Computed values

| Compound | Space group | Case | Theory | Remark | Result |
|---|---|---|---|---|---|
| Pt3Pd2Fe4 | Fmm2 | - | r²SCAN | doubtful: the cell and its end members may not have kept one structure | excess enthalpy over a mechanical mixture of I4/mmm Fe4Pd5 and I4/mmm Fe4Pt5 -11.31 meV atom⁻¹ |
| Cu3Pt4 | I4/mmm | - | GGA-PBEsol | - | density of states within about 0.2 eV of the Fermi energy 1.047 states/eV per atom; VRH shear modulus G 75.56 GPa; aggregate Young's modulus Y (VRH) 204.6 GPa; second-order elastic constant C11 371.2 GPa; second-order elastic constant C12 154.5 GPa; second-order elastic constant C13 202.7 GPa |
| trirutile Li2GeF6 | - | (101)-oriented surface, 8.1 Å film | r2SCAN+rVV10 | - | E_vac − E_VBM 9.30 eV |
| Al2Cu3NiHf2 | P3m1 | (11-20)-oriented surface, 6.2 Å film | HSE | doubtful: it includes the strain energy of another functional's geometry | E_surf 2.04 J/m² |
| V2O5 | Cc | neutral Va(O) defect (site 3 of 5), 28-atom cell, V-rich | r²SCAN | - | formation energy -0.37 eV |
| Cu4Mn3Ge2 | P-62m | (10-10)-oriented surface, 17.9 Å film | r²SCAN | - | mean nearest-neighbour distance 2.499 Å; film thickness measured between the outermost atomic centers 16.43 Å; minimum atomic pair distance r_min 2.453 Å |
| Sn6AuCo | R-3 | Al(Co) defect, 1 in 4 | r2SCAN+rVV10 | doubtful | substitution energy E_sub 0.37 eV |
| Cu5PtPd | Cm | - | GGA-PBEsol | - | a-axis lattice constant 4.576 Å; b-axis lattice constant 2.642 Å; unit-cell parameter c 14.61 Å; density ρ 11.71 g cm⁻³; mean nearest-neighbour distance 2.532 Å; average distance from Pd to its 12 nearest neighbors 2.633 Å |